Calculated properties

TiHf3O8 (space group Amm2) was studied in DFT (PBE) (remark: doubtful: it includes the strain energy of another functional's geometry), where its heat of formation equals -3.38 eV/atom.
Within DFT (PBE), Bi2LiNaO6 (space group Cmmm) is found to have a heat of formation of -1.02 eV/atom.
BaSnPCl (space group R3m) was studied in PET-OMat-S (machine-learned potential), where its heat of formation equals -1.22 eV/atom.
TiTaSi2 (space group Cmmm) was studied in PET-OMAD-S (machine-learned potential), where its heat of formation equals -0.45 eV/atom.
Ru4Mo3Ti (space group Cmmm) was studied in r2SCAN+rVV10 (remark: doubtful: it includes the strain energy of another functional's geometry), where its heat of formation equals -0.17 eV/atom.
Zr2CSi (space group Pmmn) was studied in DFT (PBE), where its heat of formation equals -0.69 eV/atom.
CoPt2Fe (space group R-3m) was studied in DFT (PBEsol) (remark: doubtful), where its heat of formation equals -0.05 eV/atom.
Within PBE+D3(BJ), SnHfS4 (space group P2/m) is found to have a heat of formation of -1.06 eV/atom.
Fe3Co (space group Pmm2) was studied in DFT (PBE) (remark: doubtful: it includes the strain energy of another functional's geometry), where its heat of formation equals 0.15 eV/atom.
Within vdW-DF, CrSBr (space group Pmmn) is found to have a heat of formation of -1.06 eV/atom.
Within PBE+D3(BJ), AuLiTe (space group Fddd) is found to have a heat of formation of -0.45 eV/atom.
PbSn4S5 (space group I4/mmm) was studied in r2SCAN meta-GGA, where its heat of formation equals -0.45 eV/atom.